{"compound": "tetragonal Fe2As", "space_group": "P4/nmm", "system": "(100) surface, 3.7 Å film", "method": "r2SCAN+rVV10", "work function [eV]": 4.73}
{"compound": "MnP-type NiSi", "space_group": "Pnma", "system": "(100) surface, 10.3 Å film", "method": "PBEsol", "work function [eV]": 4.72, "measured": "NiSi (Pnma): work function = 4.84 eV (approximate value)"}
{"compound": "NbSSe", "space_group": "P6_3mc, hexagonal", "system": "two-dimensional structure, 3-layer-thick film", "method": "PBE+rVV10L", "remark": "doubtful", "work function [eV]": 5.67}
{"compound": "MoNbS4", "space_group": "Cm, monoclinic", "system": "two-dimensional structure, layer number N = 1", "method": "r2SCAN+D3(BJ)", "work function [eV]": 6.18}
{"compound": "HfTiSi2", "space_group": "Pmc21", "system": "(010) surface, 15.3 Å film", "method": "r2SCAN", "work function [eV]": 3.96}
{"compound": "FeLiP", "space_group": "P4/nmm, tetragonal", "system": "(100) facet, 3.7-Å-thick slab", "method": "PBEsol", "work function [eV]": 4.05}
{"compound": "PbMg", "space_group": "Pmma, orthorhombic", "system": "(001) facet, 5.3-Å-thick slab", "method": "PBEsol", "work function [eV]": 4.05}
{"compound": "gallium telluride", "system": "Ga_{Te}^0 defect in a sheet, 36-atom simulation cell", "method": "r2SCAN", "remark": "doubtful", "work function [eV]": 4.78}
{"compound": "hafnium silicon telluride", "space_group": "P4/nmm, tetragonal", "system": "(100) facet, 7.3-Å-thick slab", "method": "WC", "work function [eV]": 4.35}
{"compound": "Zr3HfO8", "space_group": "Immm, orthorhombic", "system": "(010) facet, 3.5-Å-thick slab", "method": "r2SCAN", "work function [eV]": 5.84}
{"compound": "trigonal dititanium carbide", "space_group": "R-3m, rhombohedral", "system": "(11-20) facet, 6.1-Å-thick slab", "method": "PBE", "work function [eV]": 3.10}
{"compound": "copper germanium telluride", "space_group": "Imm2, orthorhombic", "system": "(100) facet, 6.4-Å-thick slab", "method": "rev-vdW-DF2", "work function [eV]": 5.03}